Simulation summary

compound  space group  functional  remark  energy of mixing from HfSSe and HfSTe in the C2/m structure [meV/atom]
ordered HfSTe0.5Se0.5  #2  SevenNet-l3i5 (machine-learned potential)  doubtful: it includes the strain energy of another functional's geometry  1.218